Computed values

CuAgAu2 [P4/mmm] / r2SCAN / interband ε2 at 0.5 eV 26 / interband ε2 at 0.75 eV 20 / interband ε2 at 1 eV 11 / interband ε2 at 1.25 eV 5.2 / interband ε2 at 1.5 eV 2.7 / interband ε2 at 2 eV 3.9
HgCa₂Sb [Amm2] / r2SCAN+rVV10 / density of states at the Fermi level with spin-orbit coupling 0.22 per eV per atom